Relaxed structures from a DFT study of the aqueous cleavage of the Si-O bond of Si(OSiH3)F2-OSiH3 (a cluster model of SiO2) by F⁻; no further explicit waters

They can include metastable forms and fragments. Learned potentials proposed many of the starting structures.

The reactants' complex (3 F, 6 H, 2 O and 3 Si atoms, charge -1, singlet), relaxed in B3LYP-D4 in a continuum of water:
14
pbc="F F F"
F -0.417 1.939 1.541
Si -0.786 0.675 0.639
F -2.279 0.298 1.06
O 0.173 -0.54 0.995
Si 1.452 -1.585 0.891
O -0.767 1.118 -0.889
Si -0.459 0.985 -2.51
F -1.228 -0.105 4.58
H 2.403 -1.264 1.978
H 2.099 -1.419 -0.43
H 0.93 -2.96 1.045
H -1.751 0.84 -3.216
H 0.233 2.218 -2.944
H 0.396 -0.201 -2.741

The products' complex (3 F, 6 H, 2 O and 3 Si atoms, charge -1, singlet), relaxed in B3LYP-D4 in a continuum of water:
14
pbc="F F F"
F 0.769 0.471 2.511
Si 0.597 1.439 1.269
F 0.261 2.868 1.877
O -0.52 0.948 0.28
Si -1.725 0.881 -0.865
O 0.799 -1.589 -1.965
Si 0.949 -2.139 -0.479
F 2.015 1.584 0.577
H -2.756 1.873 -0.484
H -2.286 -0.484 -0.853
H -1.144 1.218 -2.18
H 1.752 -1.253 0.436
H -0.35 -2.339 0.256
H 1.638 -3.476 -0.38

An intermediate (3 F, 6 H, 2 O and 3 Si atoms, charge -1, singlet), relaxed in B3LYP-D4 in a continuum of water:
14
pbc="F F F"
F 1.846 -0.367 1.93
Si 1.136 -0.035 0.429
F 2.639 0.205 -0.195
O 0.464 -1.553 0.377
Si -0.476 -2.345 -0.721
O 0.303 1.25 1.073
Si -0.777 2.332 0.461
F 0.502 0.32 -1.148
H 0.235 -2.541 -2.008
H -1.752 -1.629 -0.967
H -0.781 -3.675 -0.14
H -1.212 3.187 1.592
H -1.968 1.655 -0.109
H -0.159 3.195 -0.576
